formula & space group & method & result \\
\hline
NaLi2BiBr6 & R3 & r2SCAN+rVV10 & electron band mass 1.10 m_e \\
AgPt4Ba2Sb3 & P-4m2, no. 115 & r2SCAN meta-GGA & EFG Vzz (Ba) 0.97 ×10²¹ V/m²; ηQ(Ba) 0.77; magnitude of CQ(Ba) 5.55 MHz; frequency of the uppermost Ba NQR line 3.03 MHz; EFG Vzz (Ag) 5.68 ×10²¹ V/m²; ηQ(Ag) 0.00 \\
Cd2LaCsCl8 & P-1, no. 2 & r2SCAN+rVV10 & per-atom electron population of the occupied Cs(5p) states 6.0; cesium 5p band centre (filled states only, valence band top at zero) -6.06 eV; per-atom electron population of the occupied La(5d) states 1.5; per-atom electron population of the occupied La(4f) states 0.2; lanthanum 4f band centre (filled states only, valence band top at zero) -1.01 eV; per-atom electron population of the occupied Cd(4d) states 10 \\
Ru12Hf4C3 & P4/mmm, no. 123 & r2SCAN meta-GGA & shortest Ru–C bond length 1.94 Å; Ru–Ru nearest-neighbor distance 2.74 Å; shortest Hf–Ru bond length 2.75 Å \\
SnPd6Mn5 & P2/m, no. 10 & r2SCAN meta-GGA & magnitude of the Mn spin magnetic moment with spin-orbit coupling 4.16 μB \\
K2TcCl6 & Fm-3m & r2SCAN+rVV10 shifted to the HSE06 gap & direct absorption edge (α = 10 μm⁻¹) 3.51 eV; absorption coefficient at 589 nm from direct transitions 0.00 per μm; ideal solar cell efficiency for a 0.5 μm thick absorber with direct absorption only 1.0 % \\
CuPdRu2Sc4 & R-3m, no. 166 & r2SCAN meta-GGA & real permittivity ε′ at 633 nm -4.4; imaginary part of the dielectric constant at a wavelength of 633 nm 12 \\
Zr2TiPd3 & Imma & r2SCAN meta-GGA & ρ × λ (worst axis) 24.4 ×10⁻¹⁶ Ω m² \\
Fe5Mg & F-43m, no. 216 & r2SCAN meta-GGA & real permittivity ε′ at 633 nm -1.7; imaginary part of the dielectric constant at a wavelength of 633 nm 19 \\
Mn2LaC2 & Fddd, no. 70 & r2SCAN meta-GGA & atomic volume 13.1 Å³/atom \\
MoNi4Ru & C2/m & r2SCAN meta-GGA & saturation magnetization 0.14 T; spin polarisation P(EF) 33 % \\
Li2B24C & P-4n2, no. 118 & r2SCAN meta-GGA & atomic volume 7.2 Å³/atom \\